Computed values

Within DFT-r2SCAN, monoclinic CsSrN9 (C2/c) is found to have a rms displacement along one axis at 0 K (Cs) of 0.051 Å, a rms displacement along one axis at 0 K (Sr) of 0.044 Å and a rms displacement along one axis at 0 K (N) of 0.074 Å. Within DFT-r2SCAN, cubic AlVNi2 (Fm-3m) is found to have a rms displacement along one axis at 0 K (Ni) of 0.052 Å, a rms displacement along one axis at 0 K (V) of 0.041 Å and a rms displacement along one axis at 0 K (Al) of 0.050 Å. Within r2SCAN+rVV10, rhombohedral MgTe (R-3m) is found to have a rms displacement along one axis at 0 K (Mg) of 0.063 Å and a rms displacement along one axis at 0 K (Te) of 0.045 Å. tetragonal BiCa2H (P4/nmm) was studied in DFT-r2SCAN, where its rms displacement along one axis at 0 K (Ca) equals 0.055 Å, its rms displacement along one axis at 0 K (Bi) equals 0.035 Å and its rms displacement along one axis at 0 K (H) equals 0.148 Å. orthorhombic ZnMgBaS3 (Cmcm) was studied in DFT-r2SCAN, where its rms displacement along one axis at 0 K (Ba) equals 0.042 Å, its rms displacement along one axis at 0 K (Mg) equals 0.062 Å, its rms displacement along one axis at 0 K (Zn) equals 0.046 Å and its rms displacement along one axis at 0 K (S) equals 0.053 Å. SrCO3 (P21/m) was studied in DFT-r2SCAN, where its rms displacement along one axis at 0 K (Sr) equals 0.041 Å, its rms displacement along one axis at 0 K (C) equals 0.053 Å and its rms displacement along one axis at 0 K (O) equals 0.067 Å. Ca2GeBr6 (P-31m) was studied in r2SCAN+rVV10, where its rms displacement along one axis at 0 K (Ca) equals 0.058 Å, its rms displacement along one axis at 0 K (Ge) equals 0.052 Å and its rms displacement along one axis at 0 K (Br) equals 0.053 Å. trigonal GaInSeS (P-3m1) was studied in r2SCAN+rVV10, where its rms displacement along one axis at 0 K (In) equals 0.043 Å, its rms displacement along one axis at 0 K (Ga) equals 0.046 Å, its rms displacement along one axis at 0 K (Se) equals 0.045 Å and its rms displacement along one axis at 0 K (S) equals 0.054 Å.